Task: estimate the HISS result for Lu3SbO3 (space group C2/m) (on the lattice of Gd3SbO3).
Answer: calculated band-gap energy 0.79 eV

Task: estimate the GGA-PBEsol result for ScPt6Ag (space group P4/mmm) (+1.6% biaxial strain in the (001) plane, other dimensions held).
Answer: calculated band-gap energy 0.00 eV